With r2SCAN with HSE06 band edges, we obtain for a scandium interstitial in O6ScY3 [R-3] an unpaired-electron count n_unp at a net charge of +1 of 0.00.
Calculations on La4N2Zn [Cmcm] with DFT (r2SCAN) yield a net magnetization of 0.00 μ_B/atom.
Calculations on Fe2Pd9Sc [P4/mmm] with r2SCAN with spin–orbit coupling yield a m_L(Fe) with spins along the c direction of 0.063 μB and an orbital moment per Fe atom (M ∥ a) of 0.061 μB.
Calculations on Ag4CdGe2S7 [Cc] with r2SCAN with spin–orbit coupling (remark: The undoped crystal's own electrons and holes change the coefficient by 10 μV/K or more up to 10¹⁸ per cm³ at 900 K, and the second set's often at heavier doping and lower temperature too. Those values hang on the gap, and on giving electrons and holes the same relaxation time. r2SCAN usually makes a gap too narrow. HSE06 gives these bands a gap of 1.85 eV) yield a σ/τ (undoped, 600 K) of 0.00012 ×10¹⁸ per Ω m s.